DFT (r2SCAN) predicts that the (101) surface plane of O8 Ru1 Ti3 (space group Immm) (half a plane of O termination above half a plane of RuO2, half a plane of O and Ti) has an atom-projected moment m of the Ru atoms closest to the surface of 1.08 μB. DFT (r2SCAN) predicts that the (110) surface plane of Cd2 O1 S1 (space group I-42d) (Cd termination above OS) has a perpendicular relaxation of the outermost cadmium atoms away from the slab's central plane of -0.42 angstrom. r2SCAN+rVV10 with HSE06 band edges gives potassium substituting for barium (K_{Ba}) in rock salt BaTe (space group Fm-3m) (in the growth that favours it most) (remark: further charges may be stable) a formation energy (EF = Eg/2) of 0.00 eV. DFT (r2SCAN) gives an isolated Ta solute atom in full-Heusler Co2MnAl (remark: it replaces Mn) a ΔH_soln (at solute saturation) of -0.14 eV, a volume difference relative to the pure host of 7.3 Å³ per solute atom and a μ_solute of -0.2 μB. r2SCAN+rVV10 predicts that the neutral tellurium vacancy (V_{Te}) in Ga4 Sb2 Sn1 Te1 (space group I-42m) (Te-rich) has a formation energy of the unrelaxed defect of 3.72 eV and a change in total magnetic moment of 0.0 μB. DFT (r2SCAN) predicts that the silicon–gallium complex (Si_{As}–Ga_{As}) in As1 Ga1 has a binding energy of the complex (isolated defects minus complex) for (Ga_{As}–Si_{As})^0 from Ga_{As}^+ + Si_{As}^- of 0.36 eV, a binding energy of the complex (isolated defects minus complex) for (Ga_{As}–Si_{As})^- from Ga_{As}^0 + Si_{As}^- of 0.18 eV, a binding energy of the complex (isolated defects minus complex) for (Ga_{As}–Si_{As})^2- from Ga_{As}^- + Si_{As}^- of -0.13 eV and a binding energy of the complex (isolated defects minus complex) for (Ga_{As}–Si_{As})^3- from Ga_{As}^2- + Si_{As}^- of -0.54 eV. hybrid DFT (HSE06) predicts that antisite selenium on the arsenic sublattice (Se_{As}) in Al1 As1 Se1 Zn1 (space group R3m) has a (+/0) donor level above the valence band of 2.40 eV and a (+/0) donor level below the conduction band of 0.02 eV. hybrid DFT (HSE06) predicts that F on Se's site in Ca2SiSe4 (space group Pnma) (site 4c at 0.41 0.25 0.25) has a (+/−) transition level above the valence band of 2.19 eV and a (+/−) transition level below the conduction band of 1.26 eV.